Formula & Space group & Method & Result \\
\hline
CrAsO$_4$ & No. 65 & r²SCAN+U and HSE06 & ε$_{inf}$ 4.58; ionic part of the relative permittivity 7.46; index of refraction 2.14; double refraction 0.190; sub-bandgap reflectance 0.132; electronic contribution to the polarizability 7.42 Å³ per formula unit \\
Mo$_2$TeSe$_3$ & No. 156 & HSE06 hybrid DFT & ε$_{inf}$ 13.4; index of refraction 3.66; double refraction 1.444; sub-bandgap reflectance 0.326; electronic contribution to the polarizability 25.1 Å³ per formula unit \\